First-principles data

* initially clean asymmetric-dimer Si(100)-p(2×2) with Br added to a coverage of 6.8 × 10¹⁴ atoms/cm², recoil ejection of Br from the surface, topmost Br, bonded to 1 surface Si atom, initial velocity along the outward normal, 1.18 nm² supercell, T = 0 K: PBEsol on r²SCAN geometries (remark: the same calculation in r2SCAN missed its lab check on differences between elements' cohesive energies) neutral Br removal energy at frozen geometry 3.74 eV